PW91 gives the (10-10) surface of hexagonal MgScPtSi (magnesium scandium platinum silicide) (space group P6_3mc) (film thickness 3.7 Å) an average DOS within approximately ±0.2 eV of the Fermi level of 1.064 states/eV per atom.
DFT-PBEsol predicts that monoclinic In4Al2N4AsP (space group Cm) has a mixing energy relative to In2AlN2P and In2AlN2As in the Cm structure of 2.094 meV atom⁻¹.
DFT-PBE predicts that In substituting for Li (next to 4 Ag and 4 Li) in Li4Ag2PbBi (space group R3m) (1 in 16) has an average DOS within approximately ±0.4 eV of the Fermi level of 0.184 states/eV per atom.
DFT-PBEsol predicts that cubic SrCl2(110) surface (film thickness 17.1 Å) has a VBM depth below vacuum of 6.15 eV.